Calculated properties

According to CCSD(T)//ωB97X-D3(BJ), gaseous MeCN (name: acetonitrile) has an IE_v of 12.59 eV and an adiabatic ionization energy (AIE) of 12.14 eV. According to CCSD(T)//ωB97X-D3(BJ), gaseous NCl2 (name: nitrogen dichloride) (remark: not checked against measurements) has an IE_v of 10.11 eV, an adiabatic ionization energy (AIE) of 10.00 eV, a vertical electron affinity (VEA) of 1.61 eV, an adiabatic electron affinity for forming the anion as weakly bound fragments of 2.11 eV and a VDE of the anionic complex of weakly interacting fragments of 4.04 eV. At the PBE0-D3(BJ)//ωB97X-D3(BJ) level, gaseous Rh(O2CH)3 (name: tris(formato)rhodium) (remark: not checked against measurements) shows an IE_v of 9.54 eV, an adiabatic ionization energy (AIE) of 9.40 eV, a vertical electron affinity (VEA) of 0.80 eV, an electron affinity E(optimized neutral) − E(optimized anion) of 2.44 eV and a first VDE of the corresponding monoanion of 4.00 eV. According to B2GP-PLYP-D3(BJ)//ωB97X-D3(BJ), gaseous Hf(NH2)(NMe2) (name: amido(dimethylamido)hafnium) (remark: not checked against measurements) has an IE_v of 6.17 eV and an adiabatic ionization energy (AIE) of 5.98 eV. At the r2SCAN-D4//ωB97X-D3(BJ) level, gaseous PbO2 (name: lead dioxide) (remark: not checked against measurements) shows an IE_v of 10.32 eV, an adiabatic ionisation energy to the rearranged cation of 7.29 eV, a vertical electron affinity (VEA) of 1.01 eV, an electron affinity E(optimized neutral) − E(optimized anion) of 2.29 eV and a first VDE of the corresponding monoanion of 2.87 eV. At the r2SCAN-D4//ωB97X-D3(BJ) level, gaseous SnH2(OMe) (name: dihydrido(methoxo)tin) (remark: not checked against measurements) shows an IE_v of 8.17 eV, an adiabatic ionization energy (AIE) of 7.40 eV, a vertical electron affinity (VEA) of 1.36 eV, an electron affinity E(optimized neutral) − E(optimized anion) of 2.11 eV and a first VDE of the corresponding monoanion of 2.65 eV. According to B2GP-PLYP-D3(BJ)//ωB97X-D3(BJ), gaseous Nb(NtBu)Br (name: bromo(tert-butylimido)niobium) (remark: not checked against measurements) has an IE_v of 6.86 eV, an adiabatic ionization energy (AIE) of 6.63 eV, a vertical electron affinity (VEA) of 0.97 eV, an electron affinity E(optimized neutral) − E(optimized anion) of 1.37 eV and a first VDE of the corresponding monoanion of 1.70 eV. At the r2SCAN-D4//ωB97X-D3(BJ) level, gaseous RuBr2(CO) (name: dibromo(carbonyl)ruthenium) (remark: not checked against measurements) shows an IE_v of 8.85 eV, a vertical electron affinity (VEA) of 2.95 eV, an electron affinity E(optimized neutral) − E(optimized anion) of 3.14 eV and a first VDE of the corresponding monoanion of 3.17 eV. At the CCSD(T)//ωB97X-D3(BJ) level, gaseous SiCpMe2 (name: (cyclopentadienyl)dimethylsilicon) (remark: not checked against measurements) shows an IE_v of 7.12 eV, an adiabatic ionization energy (AIE) of 5.56 eV, a vertical electron affinity (VEA) of 0.62 eV, an electron affinity E(optimized neutral) − E(optimized anion) of 1.31 eV and a first VDE of the corresponding monoanion of 1.93 eV. At the PBE0-D3(BJ)//ωB97X-D3(BJ) level, gaseous HfBr (name: hafnium monobromide) (remark: not checked against measurements; includes a large, rough spin-orbit shift) shows an IE_v of 6.96 eV and an adiabatic ionization energy (AIE) of 6.84 eV. According to CCSD(T)//ωB97X-D3(BJ), gaseous SnBrI3 (name: bromotriiodotin) (remark: not checked against measurements) has an IE_v of 9.67 eV, an adiabatic ionization energy (AIE) of 9.32 eV and an electron affinity E(optimized neutral) − E(optimized anion) of 2.70 eV. At the ωB97M-V//ωB97X-D3(BJ) level, gaseous SnCl3(OH) (name: trichloro(hydroxo)tin) (remark: not checked against measurements) shows an IE_v of 12.08 eV, an adiabatic ionization energy (AIE) of 11.08 eV, a vertical electron affinity (VEA) of 0.92 eV, an electron affinity E(optimized neutral) − E(optimized anion) of 2.25 eV and a first VDE of the corresponding monoanion of 3.68 eV. According to PBE0-D3(BJ)//ωB97X-D3(BJ), gaseous B(CF3)Cl2 (name: dichloro(trifluoromethyl)borane) has an IE_v of 11.89 eV and an adiabatic ionization energy (AIE) of 10.99 eV. According to ωB97M-V//ωB97X-D3(BJ), gaseous SO2I2 (name: diiododioxosulfur) (remark: not checked against measurements) has an IE_v of 10.09 eV, an adiabatic ionization potential (cation consists of loosely bound fragments) of 7.94 eV, a vertical electron affinity (VEA) of 2.26 eV and an electron affinity E(optimized neutral) − E(optimized anion) of 3.48 eV. At the B2GP-PLYP-D3(BJ)//ωB97X-D3(BJ) level, gaseous SrF2 (name: strontium difluoride) (remark: not checked against measurements) shows an IE_v of 11.42 eV, an adiabatic ionization energy (AIE) of 10.58 eV, a vertical electron affinity (VEA) of 0.67 eV, an electron affinity E(optimized neutral) − E(optimized anion) of 0.74 eV and a first VDE of the corresponding monoanion of 0.87 eV. According to r2SCAN-D4//ωB97X-D3(BJ), gaseous MoO2Cl2 (name: dichlorodioxomolybdenum) (remark: not checked against measurements) has an IE_v of 11.64 eV, an adiabatic ionization energy (AIE) of 11.37 eV, a vertical electron affinity (VEA) of 1.67 eV, an electron affinity E(optimized neutral) − E(optimized anion) of 2.40 eV and a first VDE of the corresponding monoanion of 2.81 eV. At the ωB97M-V//ωB97X-D3(BJ) level, gaseous Zr(NMe2)2(OH) (name: bis(dimethylamido)(hydroxo)zirconium) (remark: not checked against measurements) shows an IE_v of 5.59 eV, an adiabatic ionization energy (AIE) of 5.49 eV, a vertical electron affinity (VEA) of 0.00 eV, an electron affinity E(optimized neutral) − E(optimized anion) of 0.15 eV and a first VDE of the corresponding monoanion of 0.36 eV. At the ωB97M-V//ωB97X-D3(BJ) level, gaseous SnMeBr (name: bromo(methyl)tin) (remark: not checked against measurements) shows an IE_v of 8.71 eV, an adiabatic ionization energy (AIE) of 8.44 eV, a vertical electron affinity (VEA) of 1.08 eV, an electron affinity E(optimized neutral) − E(optimized anion) of 1.26 eV and a first VDE of the corresponding monoanion of 1.34 eV. At the CCSD(T)//ωB97X-D3(BJ) level, gaseous V(SiH3)Cl3 (name: trichloro(silyl)vanadium) (remark: not checked against measurements; a large triples correction) shows an IE_v of 8.62 eV. At the ωB97M-V//ωB97X-D3(BJ) level, gaseous Ta(NtBu)(NEtMe)3 (name: (tert-butylimido)tris(ethylmethylamido)tantalum (TBTEMT)) (remark: not checked against measurements) shows an IE_v of 7.48 eV and an adiabatic ionization energy (AIE) of 6.96 eV. According to PBE0-D3(BJ)//ωB97X-D3(BJ), gaseous RuEt(CO) (name: carbonyl(ethyl)ruthenium) (remark: not checked against measurements) has an IE_v of 7.27 eV and a vertical electron affinity (VEA) of 0.66 eV. According to ωB97M-V//ωB97X-D3(BJ), gaseous Hf(OMe)4(NCMe) (name: (acetonitrile)tetramethoxohafnium) (remark: not checked against measurements) has an IE_v of 9.03 eV, an adiabatic ionization energy (AIE) of 7.90 eV, an electron affinity E(optimized neutral) − E(optimized anion) of 0.26 eV and a first VDE of the corresponding monoanion of 2.19 eV. At the r2SCAN-D4//ωB97X-D3(BJ) level, gaseous Al(MeCp)Me (name: methyl(methylcyclopentadienyl)aluminium) (remark: not checked against measurements) shows an IE_v of 6.09 eV, an adiabatic ionization energy (AIE) of 5.02 eV, a vertical electron affinity (VEA) of 0.11 eV, an AEA (anion rearranges) of 0.82 eV and a VDE of the anion after isomerisation of 1.72 eV. According to B2GP-PLYP-D3(BJ)//ωB97X-D3(BJ), gaseous Te(SiMe3)2 (name: bis(trimethylsilyl)tellurium) (remark: not checked against measurements) has an IE_v of 7.66 eV and an adiabatic ionization energy (AIE) of 7.31 eV. According to B2GP-PLYP-D3(BJ)//ωB97X-D3(BJ), gaseous In(PH3) (name: (phosphine)indium) (remark: not checked against measurements) has an IE_v of 5.22 eV, an adiabatic ionization energy (AIE) of 5.12 eV, a vertical electron affinity (VEA) of 0.20 eV, an electron affinity E(optimized neutral) − E(optimized anion) of 0.28 eV and a first VDE of the corresponding monoanion of 0.29 eV. At the B2GP-PLYP-D3(BJ)//ωB97X-D3(BJ) level, gaseous SnMe3Br (name: bromotrimethyltin) (remark: not checked against measurements) shows an IE_v of 9.59 eV, an adiabatic ionization energy (AIE) of 9.02 eV, an electron affinity E(optimized neutral) − E(optimized anion) of 0.27 eV and a first VDE of the corresponding monoanion of 1.89 eV. According to B2GP-PLYP-D3(BJ)//ωB97X-D3(BJ), gaseous RhF(NH2) (name: amidofluororhodium) (remark: not checked against measurements; a ground state's spin is unsure) has an IE_v of 9.42 eV, a vertical electron affinity (VEA) of 1.98 eV and an electron affinity E(optimized neutral) − E(optimized anion) of 2.10 eV. At the B2GP-PLYP-D3(BJ)//ωB97X-D3(BJ) level, gaseous RuCpCl(CO)2 (name: dicarbonylchloro(cyclopentadienyl)ruthenium) (remark: not checked against measurements) shows an IE_v of 8.26 eV, an adiabatic ionization energy (AIE) of 8.01 eV, a vertical electron affinity (VEA) of 0.24 eV, an electron affinity E(optimized neutral) − E(optimized anion) of 1.13 eV and a first VDE of the corresponding monoanion of 1.84 eV. At the r2SCAN-D4//ωB97X-D3(BJ) level, gaseous GaMe3(SMe2) (name: (dimethyl sulfide)trimethylgallium) (remark: not checked against measurements) shows an IE_v of 8.42 eV, an adiabatic ionization energy (AIE) of 7.51 eV and an adiabatic electron affinity for forming the anion as weakly bound fragments of 0.29 eV. At the CCSD(T)//ωB97X-D3(BJ) level, gaseous MoCl(PMe3) (name: chloro(trimethylphosphine)molybdenum) (remark: not checked against measurements) shows an IE_v of 7.31 eV, an adiabatic ionization energy (AIE) of 6.57 eV, an electron affinity E(optimized neutral) − E(optimized anion) of 0.48 eV and a first VDE of the corresponding monoanion of 0.52 eV. According to B2GP-PLYP-D3(BJ)//ωB97X-D3(BJ), gaseous La(OMe)3 (name: trimethoxolanthanum) (remark: not checked against measurements) has an IE_v of 9.31 eV, an adiabatic ionization energy (AIE) of 8.32 eV, a vertical electron affinity (VEA) of 0.32 eV, an electron affinity E(optimized neutral) − E(optimized anion) of 0.41 eV and a first VDE of the corresponding monoanion of 0.55 eV. According to CCSD(T)//ωB97X-D3(BJ), gaseous [InH3]2 (name: indium trihydride dimer) (remark: not checked against measurements) has an IE_v of 10.66 eV, an adiabatic ionization potential (cation consists of loosely bound fragments) of 7.88 eV, an AEA (anion rearranges) of 0.94 eV and a VDE of the anion after isomerisation of 3.07 eV.